Calculated properties

PtPd5Ag4(110) surface [#123], film 3.9 angstroms in thickness; DFT-HSE06; calculated bandgap: 0.00 eV
TaNi4Ga [#12]; DFT-PBEsol; calculated bandgap: 0.00 eV
SrSnS2(100) surface [#31], film 4.1 angstroms in thickness; DFT-HSE06; calculated bandgap: 2.64 eV
Sc5Bi(100) surface [#65], film 8.9 angstroms in thickness; DFT-r2SCAN; calculated bandgap: 0.00 eV
Mg2Ga(10-10) surface [#155], film 7.7 angstroms in thickness; DFT-PBEsol; calculated bandgap: 0.00 eV
V2Se [#129]; HSE06+D3(BJ); calculated bandgap: 0.00 eV
Zn2Ga2Al3 [C2/m], (100) surface, 5.7 Å film; DFT-r2SCAN; calculated bandgap: 0.00 eV
Sr6RhGa2(10-10) surface [#189], film 7.6 angstroms in thickness; DFT-HSE06; calculated bandgap: 0.00 eV